Compound, Space group, Case, Functional, Calculated min. direct gap [eV]
In5GaP5As, P3m1, +1% (11-20) biaxial strain, r2SCAN, 0.407
Ga4Al4TeSe7, P3m1, -, optPBE-vdW, 0.833